Calculated properties

Si vacancy with added H near the interface of Si2N2O on Si(001), 3.5 Å on the silicon side of interface no. 1 by HSE06 hybrid DFT (remark: one site in one model; not checked against measurements) → binding energy (positive if bound) relative to a free H atom (charge -2 before and after) 3.26 eV, binding energy (positive if bound) relative to a free H atom (Fermi level at the CBM of Si) 3.26 eV
near-interfacial P_Si defect with H incorporated in Si3N4-on-Si(001), 9.3 Å on the silicon side of interface no. 1 by HSE06 hybrid DFT (remark: one site in one model; not checked against measurements) → binding energy (positive if bound) relative to a free H atom (charge +1 before and after) 0.77 eV
C on O's site with added H near the interface of amorphous Al2O3 on amorphous InGaZn4O7, 6.6 Å into the amorphous InGaZn4O7 from interface 1 by HISS (remark: one site in one model; includes a wider rearrangement of the stack; the passivant doesn't stay bonded at the defect; not checked against measurements) → binding energy (positive if bound) relative to a free H atom (charge +2 before and after) 1.71 eV, binding energy (positive if bound) relative to a free H atom (charge +1 before and after) 3.11 eV, binding energy (positive if bound) relative to a free H atom (charge 0 before and after) 2.90 eV, binding energy (positive if bound) relative to a free H atom (charge -1 before and after) 3.93 eV
an O vacancy with added H near the interface of amorphous ZrO2 on amorphous SiO2, 0.3 Å into the amorphous ZrO2 from interface 1 by HSE06 hybrid DFT (remark: one site in one model; a lower structure may be missing; the passivant doesn't stay bonded at the defect; includes a wider rearrangement of the stack; not checked against measurements) → binding energy (positive if bound) relative to a free H atom (charge +2 before and after) 0.77 eV, binding energy (positive if bound) relative to a free H atom (Fermi level at the VBM of amorphous ZrO2) 5.34 eV, binding energy (positive if bound) relative to a free H atom (Fermi level at mid-gap of amorphous ZrO2) 2.81 eV